Computed values

compound & symmetry & theory & remark & result \\
\hline
CuCNTe & R3m & PET-OMat-S+D3(BJ) (machine-learned potential) & - & C44 4.02 GPa; Poisson's ratio (Voigt–Reuss–Hill average) 0.385; polycrystalline longitudinal elastic wave velocity v$_{l}$ 3.804 km/s; speed of sound (shear waves, polycrystal) 1.643 km/s; elastic-constant Debye temperature T$_{D}$ 194.9 K \\
LaY3Ag2 & P4/mmm & MACE-MPA-0 (machine-learned potential) & - & C44 29.46 GPa; Poisson's ratio (Voigt–Reuss–Hill average) 0.265; polycrystalline longitudinal elastic wave velocity v$_{l}$ 3.495 km/s; speed of sound (shear waves, polycrystal) 1.975 km/s; elastic-constant Debye temperature T$_{D}$ 215.8 K \\
SrNbNO$_{2}$ & #99 & PET-OMAD-S (machine-learned potential) & - & C44 71.51 GPa; Poisson's ratio (Voigt–Reuss–Hill average) 0.262; polycrystalline longitudinal elastic wave velocity v$_{l}$ 5.752 km/s; speed of sound (shear waves, polycrystal) 3.265 km/s; elastic-constant Debye temperature T$_{D}$ 453.1 K \\
In3Ga2AlSb6 & P3m1 & PET-MAD-S 1.6 (machine-learned potential) & - & C44 19.95 GPa; Poisson's ratio (Voigt–Reuss–Hill average) 0.273; calculated Vickers hardness (empirical relation) 3.695 GPa; polycrystalline longitudinal elastic wave velocity v$_{l}$ 3.822 km/s; speed of sound (shear waves, polycrystal) 2.135 km/s; elastic-constant Debye temperature T$_{D}$ 222.9 K \\
TlGaF$_{4}$ & #123 & PET-MAD-S 1.6 (machine-learned potential) & - & C44 6.18 GPa; Poisson's ratio (Voigt–Reuss–Hill average) 0.350 \\
ordered In$_{0.5}$Ga$_{0.5}$P$_{0.75}$Sb$_{0.25}$ & #160 & PET-OMAD-S (machine-learned potential) & - & C44 27.86 GPa; Poisson's ratio (Voigt–Reuss–Hill average) 0.285; calculated Vickers hardness (empirical relation) 4.706 GPa; polycrystalline longitudinal elastic wave velocity v$_{l}$ 4.608 km/s; speed of sound (shear waves, polycrystal) 2.525 km/s; elastic-constant Debye temperature T$_{D}$ 287.4 K \\
ordered HgS$_{0.5}$Se$_{0.5}$ & #186 & PET-OMAD-S (machine-learned potential) & - & C44 12.20 GPa; Poisson's ratio (Voigt–Reuss–Hill average) 0.379; polycrystalline longitudinal elastic wave velocity v$_{l}$ 3.022 km/s; speed of sound (shear waves, polycrystal) 1.333 km/s; elastic-constant Debye temperature T$_{D}$ 149.3 K \\
YCoSi & #129 & SevenNet-l3i5 (machine-learned potential) & - & C44 51.17 GPa; Poisson's ratio (Voigt–Reuss–Hill average) 0.284; polycrystalline longitudinal elastic wave velocity v$_{l}$ 5.168 km/s; speed of sound (shear waves, polycrystal) 2.836 km/s; elastic-constant Debye temperature T$_{D}$ 361.9 K \\
SrCaAuP & #216 & DFT-PBEsol & - & C44 20.60 GPa; Poisson's ratio (Voigt–Reuss–Hill average) 0.277; polycrystalline longitudinal elastic wave velocity v$_{l}$ 3.882 km/s; speed of sound (shear waves, polycrystal) 2.155 km/s; elastic-constant Debye temperature T$_{D}$ 249.0 K \\
MgLaNi$_{2}$Zn$_{2}$ & #164 & SevenNet-0 (machine-learned potential) & - & C44 18.51 GPa; Poisson's ratio (Voigt–Reuss–Hill average) 0.383; polycrystalline longitudinal elastic wave velocity v$_{l}$ 3.936 km/s; speed of sound (shear waves, polycrystal) 1.715 km/s; elastic-constant Debye temperature T$_{D}$ 220.6 K \\
Mo$_{4}$MgGeC$_{2}$ & #187 & PET-MAD-S 1.6 (machine-learned potential) & - & C44 88.97 GPa; Poisson's ratio (Voigt–Reuss–Hill average) 0.253; polycrystalline longitudinal elastic wave velocity v$_{l}$ 5.731 km/s; speed of sound (shear waves, polycrystal) 3.294 km/s; elastic-constant Debye temperature T$_{D}$ 453.2 K \\
ordered Ba$_{0.8}$Ca$_{0.2}$Se & #166 & MACE-MPA-0 (machine-learned potential) & - & C44 28.51 GPa; Poisson's ratio (Voigt–Reuss–Hill average) 0.258; polycrystalline longitudinal elastic wave velocity v$_{l}$ 3.921 km/s; speed of sound (shear waves, polycrystal) 2.241 km/s; elastic-constant Debye temperature T$_{D}$ 226.7 K \\
In3GaAl3P7 & R3m & PET-MAD-S 1.6 (machine-learned potential) & - & C44 34.13 GPa; Poisson's ratio (Voigt–Reuss–Hill average) 0.274; calculated Vickers hardness (empirical relation) 5.844 GPa; polycrystalline longitudinal elastic wave velocity v$_{l}$ 5.771 km/s; speed of sound (shear waves, polycrystal) 3.222 km/s; elastic-constant Debye temperature T$_{D}$ 377.4 K \\
CsLi$_{2}$ScBr$_{6}$ & #148 & PET-MAD-S 1.6 (machine-learned potential) & - & C44 4.49 GPa; Poisson's ratio (Voigt–Reuss–Hill average) 0.282; polycrystalline longitudinal elastic wave velocity v$_{l}$ 2.675 km/s; speed of sound (shear waves, polycrystal) 1.474 km/s; elastic-constant Debye temperature T$_{D}$ 150.7 K \\
CuScTe$_{2}$ & #122 & PET-MAD-S 1.6 (machine-learned potential) & - & C44 12.14 GPa; Poisson's ratio (Voigt–Reuss–Hill average) 0.428; polycrystalline longitudinal elastic wave velocity v$_{l}$ 3.397 km/s; speed of sound (shear waves, polycrystal) 1.205 km/s; elastic-constant Debye temperature T$_{D}$ 130.7 K \\
Ag2TeF6 & P-31m & SevenNet-l3i5+D3(BJ) (machine-learned potential) & doubtful: the cell is unstable against strain in DFT & C44 11.06 GPa; Poisson's ratio (Voigt–Reuss–Hill average) 0.457; polycrystalline longitudinal elastic wave velocity v$_{l}$ 3.091 km/s; speed of sound (shear waves, polycrystal) 0.868 km/s; elastic-constant Debye temperature T$_{D}$ 115.6 K \\